Within HSE12, the (100) surface plane of Al1 Ta1 Y1 (No. 129) (slab thickness = 4.1 Å) is found to have a calculated bandgap of 0.0 eV.

The (100) surface plane of Hf4 N4 V1 (No. 87) (slab thickness = 3.4 Å) was studied in hybrid DFT (HSE06), where its calculated bandgap equals 0.0 eV.

A (100)-cut slab of Ca1 In2 Pd4 (slab thickness of about 8 Å, indexed in the ordered cell, In atoms nearest the surface replaced with Tl) was studied in HISS, where its calculated bandgap equals 0.0 eV.

Within hybrid DFT (HSE06), As3 Ba4 Mg4 O2 P1 (No. 38) is found to have a calculated bandgap of 0.9 eV.

A nanosheet of Bi2 S3 Sb2 Te3 (No. 6) (2 layers thick) was studied in HSE06+D3(BJ), where its calculated bandgap equals 0.9 eV.

Within HISS, the (100) surface of Nb8Ge (Fmmm) (9.2 Å film) is found to have a calculated bandgap of 0.0 eV.

The (100) surface plane of Au1 Cu1 Sr2 (No. 11) (slab thickness = 11.5 Å) was studied in DFT-LDA, where its calculated bandgap equals 0.0 eV.

Within HISS, the (110) surface plane of Mg3 Ni4 Ti1 (No. 123) (slab thickness = 8.4 Å) is found to have a calculated bandgap of 0.0 eV.

Within HSE12s, C1 Hf3 N4 Zr2 (No. 139) is found to have a calculated bandgap of 0.0 eV.

Within optB88-vdW, Al4 As2 In1 Sb3 (No. 8) is found to have a calculated bandgap of 0.9 eV.

Within hybrid DFT (HSE06), the (110) surface plane of Ca1 Co1 H6 Na1 (No. 216) (slab thickness = 9.8 Å) is found to have a calculated bandgap of 4.3 eV.

Within DFT (r2SCAN), the (10-10) surface plane of Ag2 Al2 Ga4 Mg3 (No. 164) (slab thickness = 7.6 Å) is found to have a calculated bandgap of 0.0 eV.